Simulation summary

With DFT (LDA), we obtain for ordered In0.5Ga0.5Sb in #25 an E_f of 0.03 eV/atom.
With DFT-HSE06, we obtain for AsCdInS in #160 an E_f of -0.54 eV/atom.
With DFT-HSE06, we obtain for AgAlTaTi in #47 an E_f of -0.05 eV/atom.
With DFT (LDA), we obtain for InGaAl3Sb5 in Imm2 an E_f of -0.12 eV/atom.
With optB88-vdW, we obtain for ordered ScTe0.5S0.5 in #166 an E_f of -1.66 eV/atom.
Calculations on CuLiS4Sc2 in #121 with DFT-PBEsol yield an E_f of -1.37 eV/atom.
With DFT-r2SCAN, we obtain for PtRu2 in #139 an E_f of -0.02 eV/atom.
With r2SCAN+SOC, we obtain for CsGeI6Sb in #149 an E_f of -0.80 eV/atom.
Calculations on Y3In2Al in P4/mmm with DFT-HSE06 yield an E_f of -0.55 eV/atom.
With r2SCAN+rVV10, we obtain for CuIn2Ni in #123 an E_f of -0.03 eV/atom.
With RPA@r2SCAN, we obtain for ZnHfO3 in R-3 an E_f of -2.85 eV/atom.
With SCAN, we obtain for BNbO4 in #82 an E_f of -2.72 eV/atom.
With DFT-HSE06, we obtain for AlC2Nb4Sn in #187 (remark: doubtful: it includes the strain energy of another functional's geometry) an E_f of -0.60 eV/atom.
Calculations on NaMgBN2 in I-4m2 with DFT-r2SCAN yield an E_f of -0.82 eV/atom.
With DFT-r2SCAN, we obtain for CaCdF4 in I41/amd an E_f of -3.37 eV/atom.
Calculations on S6TaTiZr in #156 with RPA@r2SCAN (remark: doubtful: it includes the strain energy of another functional's geometry) yield an E_f of -1.47 eV/atom.
With DFT-PBEsol, we obtain for AlAu2Cd in #8 an E_f of -0.23 eV/atom.
With DFT (LDA), we obtain for AsMgPSi in #24 an E_f of -0.34 eV/atom.
Calculations on Ag3C3N3STe2 in #8 with DFT-PBEsol (remark: doubtful: it relaxed to a cell whose proportions differ from the given one's by over 8%) yield an E_f of 0.40 eV/atom.
With rev-vdW-DF2, we obtain for Ag2Sn2Sr in #139 an E_f of -0.30 eV/atom.
Calculations on MgTiAg4 in Cmmm with DFT-r2SCAN yield an E_f of -0.04 eV/atom.
Calculations on ordered MgS0.25Se0.75 in #38 with LDA+SOC yield an E_f of -1.30 eV/atom.
With optB88-vdW, we obtain for BiSb3Sc4Se4 in #107 (remark: doubtful: it includes the strain energy of another functional's geometry) an E_f of -1.11 eV/atom.
Calculations on MgP2Rb4 in #166 with DFT-r2SCAN yield an E_f of -0.44 eV/atom.